| compound | symmetry | system | functional | result |
|---|---|---|---|---|
| CrP4 | - | (001)-oriented film, with a thickness of about 11 Å | vdW-DF-cx | work function 5.31 eV |
| orthorhombic Ga3ZnY4(010) surface | No. 44 | 4.3 Å thick layer | HSE06 hybrid DFT | calculated band gap 0.00 eV |
| trigonal V5K3O14 | No. 157 | Ti(V) defect (4-fold site), 1 out of 10 | HSE06 hybrid DFT | calculated widest gap near the Fermi level 2.174 eV; net spin moment of the cell 1 μB; largest spin moment on one atom 0.303 μB |
| monoclinic Al3GaIn3N7 | No. 8 | - | mBJ | mean electron effective mass 0.23 electron masses |